First-principles data

## atomic Cl on the Al/Ru-terminated RuAl(110) surface, 1.3 Cl atoms/nm², most stable site
rev-vdW-DF2 results
frequency ν of the softest of the three localized Cl modes with the host held fixed: 95 1/cm
Cl vibrational frequency (second highest of three modes, frozen lattice): 129 1/cm
highest of the three Cl normal-mode frequencies in a rigid host: 222 1/cm

## the transition state for diffusion of Cl into the Si-terminated PtSi(011) surface, axes b < a < c, 1.3 Cl atoms/nm², between its most stable site on the surface and that 2.37 to 4.73 Å deep
rev-vdW-DF2 results
remark: rough, as the saddle is mainly a motion of other atoms; the saddle leads to a state with a displaced host atom
lower transverse-mode frequency of chlorine in the rigid-lattice approximation: 224 1/cm
Cl local vibrational mode (LVM) frequency, higher of two normal to the migration path, host frozen: 242 1/cm